First-principles data

B2GP-PLYP-D3(BJ)//ωB97X-D3(BJ) predicts that the gas-phase dissociative ionization e⁻ + BF3(NCMe) → BF2(NCMe) + F⁺ + 2 e⁻ (NCMe: acetonitrile) (remark: not checked against measurements) has a thermodynamic threshold (T = 0 K) of 23.27 eV. r²SCAN+rVV10 gives one Hf atom on suspended single-layer 1T-PtSe2 with a closest-spaced pair of V_Se, one per face (remark: this method missed its lab check; a lower state that displaces an atom of the sheet isn't counted) an E_b at the lowest-energy site, relative to the free atom (positive = bound) of 8.53 eV and an energy at the most stable site relative to bulk Hf of -1.85 eV. PBEsol with a finer k-mesh on r²SCAN+rVV10 geometries predicts that a short-circuited capacitor of orthorhombic Pca2_1 Hf0.5Zr0.5O2(001) with TaN(001) electrodes (8 cation planes thick, ordered alloy, rock-salt TaN strained to fit the film, abrupt single-domain model, polarization counted from cubic fluorite) (remark: the same calculation in r2SCAN+rVV10 missed its lab check; the electrode is strained by up to 6.9%; includes any change in the interface's bonding) has a switching-induced shift of the electron injection barrier (P away from minus toward the electrode) of 0.26 eV. scalar-relativistic LDA predicts that an isolated pair of neutral Co and Hg atoms (lowest electronic state found, head-on collision, by centre-of-mass energy) (remark: not checked against measurements) has a turning-point distance for a collision energy of 1000 eV of 0.657 Å and a turning-point distance for a collision energy of 3000 eV of 0.4806 Å. HSE06 on r²SCAN geometries predicts that an O atom (bonded to 1 In, 1 Ga and 1 Zn; 3.31 Å from the defect) at an O vacancy (charge 0; the missing O was bonded to 3 In and 1 Ga; nearest metals Ga at 1.7 Å, In at 2.2 Å, In at 2.5 Å, In at 2.6 Å and Zn at 3.1 Å) in In-Ga-Zn oxide (amorphous, 1:3:2 metal atomic ratio) (remark: such values missed their lab check; a learned potential made the glass) has a NQCC C_Q for ¹⁷O of 5.91 MHz. ωB97M-V//ωB97X-D3(BJ) gives the gas-phase addition of N2H4 to WO2Cl2 to form WO(NH2NH)(OH)Cl2 a κ_Eck at 100 °C for the highest-lying TS of 5.7, a κ_Eck at 200 °C for the highest-lying TS of 2.8, a κ_Eck at 300 °C for the highest-lying TS of 2 and a κ_Eck at 400 °C for the highest-lying TS of 1.6. r2SCAN meta-GGA predicts that a free-standing (100) slab, 3 nm thick, of NiAl (Pm-3m) (21 atomic layers, both faces Al-terminated, 300 K, current along [010], by projection on atomic spheres) has a fraction of the ballistic conductance carried by layer 1 from the top (Al) of 1.4 %, a fraction of the ballistic conductance carried by layer 2 from the top (Ni) of 8.4 %, a fraction of the ballistic conductance carried by layer 3 from the top (Al) of 0.7 %, a fraction of the ballistic conductance carried by layer 4 from the top (Ni) of 8.1 %, a fraction of the ballistic conductance carried by layer 5 from the top (Al) of 0.8 % and a fraction of the ballistic conductance carried by layer 6 from the top (Ni) of 9.3 %. DFT (PBEsol) gives BaSnO3 in its perovskite form ((110) film at 0% biaxial strain, space group C2/m, pseudocubic axes a ≤ b) (remark: not checked against measurements; its symmetry isn't settled) a lattice parameter a of 4.119 Å, a lattice constant b of 4.125 Å, a cell length c of 4.122 Å, a formula unit volume V_fu of 70.05 Å3 and an average inter-octahedral bond angle at the shared anions of 174.8 deg. rev-vdW-DF2 predicts that loss of the CF3C(O)CC(CF3)O ligand from Ir(CF3C(O)CC(CF3)O)* to the Ir(111) surface, leaving Ir* (remark: this method missed its lab check) has an activation barrier relative to the adsorbed reactant of 1.01 eV. scalar-relativistic r²SCAN predicts that the nitrogen–tellurium neutral-atom pair in isolation (lowest electronic state found, the interaction energy over the bare nuclei's repulsion) (remark: not checked against measurements) has a Coulomb screening function at an internuclear distance of 0.15 Å of 0.339, a Coulomb screening function at an internuclear distance of 0.2 Å of 0.261, a Coulomb screening function at an internuclear distance of 0.25 Å of 0.202, a Coulomb screening function at an internuclear distance of 0.3 Å of 0.159, a Coulomb screening function at an internuclear distance of 0.35 Å of 0.129 and a Coulomb screening function at an internuclear distance of 0.4 Å of 0.107. r2SCAN meta-GGA predicts that a N-site vacancy in alpha-GaN (in its lowest form at each charge) (remark: not checked against measurements) has a relaxation volume in charge state 0 of -1.6 Å3, a biaxial strain coefficient of the formation energy, (001) plane, tensile strain positive, charge state q = 0 of 55 meV/%, a rate of change of the formation energy with uniaxial-stress tensile strain along [100], q = 0, lowest value over orientations of -4 meV/% and a rate of change of the formation energy with uniaxial-stress tensile strain along [100], q = 0, highest value over orientations of 63 meV/%. B2GP-PLYP-D3(BJ)//ωB97X-D3(BJ) predicts that the gas-phase electron-impact dissociative ionization SiF(OSiH3) + e⁻ → SiH3O⁺ (rearranged) + SiF + 2e⁻ (remark: not checked against measurements) has a thermodynamic threshold (T = 0 K) of 11.82 eV.